Q: What does r²SCAN+rVV10 give for the etch step (*Si)2SiF2 + HF(g) + H2O(g) → (*Si)SiF3 + *SiH + H2O(g) (HF breaking the Si-Si back bond, with H2O as the proton's relay; once the site has reacted with 1 HF) on mono-H-terminated Si(100)-(2×1) (one H bonded to each dimer atom) (cell area 1.18 nm²)?
A: The Si-F separation at the saddle point (bond formed in the reaction) is 1.63 angstrom, the O-H separation at the saddle point (bond formed in the reaction) is 0.98 angstrom, the Si-H separation at the saddle point (bond formed in the reaction) is 1.95 angstrom, the fluorine-hydrogen distance in the transition-state geometry, for the bond that breaks is 2.64 angstrom, the oxygen-hydrogen distance in the transition-state geometry, for the bond that breaks is 1.12 angstrom and the r‡(Si-Si), bond cleaved in the reaction is 2.85 angstrom.

Task: estimate the r²SCAN+rVV10 result for the etch step (*O)2SiF2 + PF3(g) → (*O)SiF3 + *OPF2 (PF3 breaking the Si-O back bond; once the site has reacted with 1 HF) on α-cristobalite SiO$_{2}$(101) surface with 4.9 single silanols/nm² (in-plane cell area of 1.63 nm²).
Answer: Si-F distance at the transition state (a bond that the reaction forms) 1.77 Å, O-P distance at the transition state (a bond that the reaction forms) 2.17 Å, fluorine–phosphorus separation in the transition state for the bond that breaks 2.02 angstrom and silicon–oxygen separation in the transition state for the bond that breaks 1.79 angstrom